DFT results

Q: What does r2SCAN+rVV10 give for CdSb2S3Br2 (P-3m1)?
A: The formation energy is -0.54 eV/atom.

Task: estimate the r2SCAN, averaged at 300 K result for selenium disulfide (R-3m, no. 166).
Answer: mean hole mass 0.64 mₑ

Task: estimate the PBEsol, quasi-harmonic to first order result for MoAl12 (Im-3, no. 204).
Answer: mean linear thermal expansion from 300 to 1000 K by PBEsol 14.1 10⁻⁶/K, mean linear thermal expansion at 300 K by PBEsol 13.0 10⁻⁶/K, mean Grüneisen parameter at 300 K by PBEsol 1.59 and thermal pressure coefficient at 300 K by PBEsol 3.62 MPa/K

Q: What does PBEsol give for BaYTe2 (P63/mmc)?
A: The volume is 33.5 Å³/atom.

Task: estimate the r2SCAN, of the electrons alone, at long wavelengths result for ordered Cs0.5K2.5OI (P4/mmm, no. 123).
Answer: birefringence 0.044 and refractive index 1.743

Q: What does HSE06 give for InTiSbO6 (P42nm)?
A: The formation energy is -2.06 eV/atom.

Q: What does r²SCAN give for KSb(BO3)2 (P-3, no. 147)?
A: The formation energy is -2.16 eV/atom.

Task: estimate the an independent-particle absorption spectrum (r2SCAN, shifted to HSE06's gap) result for Na2BaTi2N4 (I41/acd, no. 142).
Answer: birefringence at 589 nm 0.106, refractive index at 589 nm 2.52 and calculated height of the onset of absorption above the band gap 0.21 eV